Calculated properties

Task: estimate the DFT-HSE06 result for a (100) slab of Na2AgPO4 (I-42m, no. 121) (film 9.6 angstroms in thickness).
Answer: calculated band gap 2.7 eV

Task: estimate the TASK result for a (110) slab of copper tin antimonide CuSnSb (F-43m, no. 216) (film 11.4 angstroms in thickness).
Answer: calculated band gap 0.0 eV

Task: estimate the DFT-HSE06 result for the strontium lead telluride SrPbTe2 (P-31m, no. 162).
Answer: calculated band gap 1.2 eV

Task: estimate the DFT-HSE06 result for the (100) surface of CsCuSe (Cmcm) (10.9 Å film).
Answer: calculated band gap 1.8 eV

Task: estimate the HISS result for a (010) slab of potassium mercury telluride K2HgTe2 (C2/m, no. 12) (film 10.6 angstroms in thickness).
Answer: calculated band gap 2.8 eV

Q: What does DFT (LDA) give for ordered AuInTe0.25Se1.75 (Pm, no. 6)?
A: The calculated band gap is 1.2 eV.

Task: estimate the DFT-HSE06 result for a slab cut parallel to the (110) plane of La-Au compound LaAu2 (roughly 8 Å in thickness, outermost Au sites occupied by Pt).
Answer: calculated band gap 0.0 eV

Q: What does DFT-r2SCAN give for the (100) surface of UCu2Ge2 (I4/mmm) (4.0 Å film)?
A: The calculated band gap is 0.0 eV.
When bulk UCu2Ge2 (ThCr2Si2 type, I4/mmm) is measured, the band gap is 0 eV (a metal, no gap).